We ran r2SCAN+rVV10 on Cd2P2Se6 (R-3) and found that its G is 16 GPa and its E-modulus is 41 GPa.
We ran DFT-r2SCAN on the (110) facet of BaPbTi2O6 (I4mm, no. 107) (remark: from the mean of two faces 2.3 eV apart; a learned potential puts a cut that couldn't be used 0.21 J/m² lower) and found that its ionization potential (semilocal DFT) is 5.05 eV and its semilocal EA is 2.70 eV.
We ran DFT-r2SCAN on Ba3ZnAl4 (P6_3mc, no. 186) and found that its bulk modulus K is 34 GPa.
When Y3Sc2Ga3O12 garnet (gap: HSE06, wavelength: 589, thickness: 500) is calculated with r2SCAN with independent particles and HSE06's gap, at 589 nm, the refractive index at 589 nm (for photon energies below the direct gap) is 1.93 and the double refraction at 589 nm (if that is longer than the direct-gap wavelength) is 0.000.
When Ba12CoRu3O28 (P1) is calculated with DFT-HSE06, the computed E_gap is 0.00 eV.
We ran r2SCAN+rVV10 on ordered InAs0.25P0.75 (I-42m, no. 121) and found that its heat of formation is -0.35 eV/atom.
We ran DFT-r2SCAN on LiMg2Ag2 (Cmcm, no. 63) and found that its average volume per atom is 17.8 Å3/atom.
In the lab, Bi2SnTe4 (R-3m) shows a formation enthalpy of -170.5 kJ/mol (298 K, EMF). We ran r2SCAN+rVV10 on Bi2SnTe4 (R-3m, no. 166) and found that its heat of formation is -0.28 eV/atom.